Calculated properties

formula	symmetry	system	functional	remark	result
NbGa	Cmcm	-0.5% biaxial strain in the (010) plane	HSE	doubtful: the average over energy may be far from the value at the Fermi level itself, and can even change the other way	density of states within about 0.2 eV of the Fermi energy 0.189 states/eV per atom
SrMgYWO6	Cm	on the lattice of CaMgYWO6	TM	-	density of states within about 0.2 eV of the Fermi energy 0.538 states/eV per atom
dinickel boride	I4/mcm	at p = 8 GPa	GGA-PBEsol	-	density of states within about 0.2 eV of the Fermi energy 0.591 states/eV per atom
WCo2Al3	P4/mmm	-	r²SCAN	-	density of states within about 0.2 eV of the Fermi energy 0.599 states/eV per atom
Ti2GeSi2	Immm	cell parameters taken from Ti2PtSi2	GGA-PBEsol	-	density of states within about 0.2 eV of the Fermi energy 0.692 states/eV per atom; orientationally averaged unscreened plasma frequency 4.751 eV; orientation-averaged ρλ product 10.01 10⁻¹⁶ Ω m²
BaCaRh2Ge2	P4mm	-	DFT-LDA	-	density of states within about 0.2 eV of the Fermi energy 0.602 states/eV per atom
ordered ZrSSe0.5Te0.5	P3m1	+1.5% equibiaxial strain in (0001), other strain components zero	LDA (VWN)	-	density of states within about 0.2 eV of the Fermi energy 0.266 states/eV per atom
CaZnSi2	R-3m	cell parameters taken from CaZnGa2	AM05	-	density of states within about 0.2 eV of the Fermi energy 0.395 states/eV per atom; average Fermi velocity 6.953 10⁵ m/s
PtB	P4/nmm	-	PBEsol+SOC	-	density of states within about 0.2 eV of the Fermi energy 0.417 states/eV per atom
CaYCdAg	F-43m	-	OFR2	-	density of states within about 0.2 eV of the Fermi energy 0.717 states/eV per atom; average Fermi velocity 4.967 10⁵ m/s
molybdenum	-	ε_biax = +0.8% in the (111) plane	HSE	-	density of states within about 0.2 eV of the Fermi energy 0.446 states/eV per atom; average Fermi velocity 9.599 10⁵ m/s
V5Si	Cmmm	-	GGA-PBEsol	-	density of states within about 0.2 eV of the Fermi energy 0.957 states/eV per atom; Hill shear modulus 62.64 GPa; Hill-averaged Young's modulus 170.4 GPa; Poisson's ratio νH in the Hill approximation 0.360; speed of sound (longitudinal, polycrystalline) 6.841 km s⁻¹; transverse sound velocity vt of the polycrystalline aggregate 3.196 km s⁻¹